First-principles data

compound, symmetry, system, theory, mean Si–O distance (defect Si to 3 O neighbours) [Å]
polar orthorhombic hafnium oxide, Pca21, "complex formed by a Mg substitutional on Hf and a Si substitutional on Hf, C1 geometry, q = -3", HSE06 at r²SCAN's lattice, 1.674
C-type yttrium oxide, -, "complex formed by a Ge substitutional on Y and a Si substitutional on Y, C1 geometry, q = -2", PBEsol at r²SCAN's lattice, 1.694